{"formula": "amorphous InGaZnO4 generated with a cooling rate of 3 K/ps", "case": "Ga atom (bonded to 4 O; 3.08 Å from the defect) at interstitial H (charge -1; as H on metal; nearest metals Zn at 1.8 Å, In at 2.0 Å, Zn at 2.1 Å, Ga at 3.1 Å and Ga at 3.4 Å)", "xc": "LAK on r2SCAN geometries", "remark": "such values missed their lab check; a learned potential made the glass; usually not the lowest form at this charge; includes a lasting rearrangement of the glass", "⁷¹Ga QCC (C_Q) [MHz]": -17.6}